CH2CCH adsorbed on Ru(0001)
functional: rev-vdW-DF2
nearest-neighbour C_ads–Ru_surf distance: 2.14 angstrom
maximum C–H bond distance in the adsorbate: 1.10 angstrom
longest C–C bond in the adsorbed species: 1.43 angstrom